We ran r²SCAN on TiAl6NiO12 (R3) (remark: the magnetic order is undecided) and found that its largest atom-resolved magnetic moment is 1.62 μB, its saturation magnetization is 0.13 T and its ferromagnetic stabilization energy relative to the lowest competing magnetic order is 0.0 meV per magnetic atom.